DFT results

Task: estimate the r2SCAN+D3(BJ) result for Al replacing Zn (Al$_{\mathrm{Zn}}$) (site 1 of 4) in ordered Mg$_{0.5}$Zn$_{0.5}$Se [Cm] (1 of 8 replaced) (remark: doubtful).
Answer: substitutional energy 1.22 eV

Task: estimate the r2SCAN+rVV10 result for Zn replacing Pd (Zn$_{\mathrm{Pd}}$) (site 1 of 2) in Pd$_{3}$Au$_{12}$In [P4/mmm] (1 of 6 replaced) (remark: doubtful: it includes the strain energy of another functional's geometry).
Answer: substitutional energy -0.11 eV

Q: What does HSE06 give for La replacing Sc (La$_{\mathrm{Sc}}$) (site 2 of 5) in Mg$_{3}$Sc$_{12}$Zr [P4/mmm] (1 of 24 replaced) (remark: doubtful: it includes the strain energy of another functional's geometry)?
A: The substitutional energy is 0.53 eV.

Task: estimate the GGA-PBEsol result for Co substituting for Mo in Mo2C [P-31m] (1 in 18).
Answer: substitutional energy 0.91 eV

Task: estimate the LAK result for Sn replacing In (Sn$_{\mathrm{In}}$) in InGa$_{2}$As$_{3}$ [P1] (1 of 6 replaced) (remark: doubtful: it includes the strain energy of another functional's geometry).
Answer: substitutional energy 1.22 eV

Task: estimate the rVV10 result for a substitutional Cl atom (Cl$_{\mathrm{C}}$) in rhombohedral graphite (C) [R-3m] (1 of 50 replaced) (remark: doubtful: a reported test of magnetic order or of stability may not show what is said of it).
Answer: substitutional energy 8.23 eV

Task: estimate the r2SCAN+rVV10 result for Se replacing S (Se$_{\mathrm{S}}$) (site 3 of 3) in MgLa$_{3}$AlS$_{7}$ [P6$_{3}$] (1 of 14 replaced).
Answer: substitutional energy 0.55 eV

Q: What does PET-OMat-S (machine-learned potential) give for Ge substituting for Cu in CuInTe2 [I-42d] (1 in 8)?
A: The substitutional energy is 1.21 eV.

Q: What does SevenNet-l3i5 (machine-learned potential) give for N replacing O (N$_{\mathrm{O}}$) in ilmenite CdSnO$_{3}$ (1 of 24 replaced)?
A: The substitutional energy is 4.31 eV.

Task: estimate the PET-MAD-S 1.6 (machine-learned potential) result for Cs replacing Ra (Cs$_{\mathrm{Ra}}$) in RaAl$_{2}$Te$_{4}$ [I422] (1 of 4 replaced).
Answer: substitutional energy 1.29 eV

Task: estimate the GGA-PBEsol result for Nb replacing Ti (Nb$_{\mathrm{Ti}}$) in TiTaSn$_{4}$ [I4/mcm] (1 of 4 replaced).
Answer: substitutional energy 0.54 eV

Q: What does HSE06+D3(BJ) give for Pb replacing In (Pb$_{\mathrm{In}}$) in InGa$_{5}$S$_{6}$ [P3m1] (1 of 4 replaced) (remark: doubtful: it includes the strain energy of another functional's geometry)?
A: The substitutional energy is 2.19 eV.

Q: What does HSE06 give for Cl substituting for S in Y2S2Se [Immm] (1 in 14) (remark: doubtful: it includes the strain energy of another functional's geometry)?
A: The substitutional energy is 0.74 eV.

Q: What does HSE06 give for Al replacing Zn (Al$_{\mathrm{Zn}}$) (site 5 of 6) in Zn$_{6}$STe$_{5}$ [Pm] (1 of 12 replaced) (remark: doubtful: it includes the strain energy of another functional's geometry)?
A: The substitutional energy is 1.43 eV.

Task: estimate the HSE06 result for P substituting for C (next to 3 Mo and 3 Zr) in Zr2TiMoC4 [R3m] (1 in 16) (remark: doubtful: the cell, or its vacuum, may be too small for this result).
Answer: substitutional energy -0.70 eV

Task: estimate the vdW-DF-C09 result for S replacing I (S$_{\mathrm{I}}$) in CaMn$_{2}$I$_{6}$ [P-31m] (1 of 18 replaced) (remark: doubtful: it includes the strain energy of another functional's geometry).
Answer: substitutional energy 0.96 eV